{"compound": "normal Si–Si bond plus one extra O atom near the interface of SiO2 with Si0.5Ge0.5(001) pseudomorphically strained to Si", "system": "within Si0.5Ge0.5, 1.6 Å from interface no. 1", "method": "HISS", "remark": "one site in one model; shallow levels aren't counted", "lowest-energy charge state over the entire Si0.5Ge0.5 bandgap [e]": 0.00}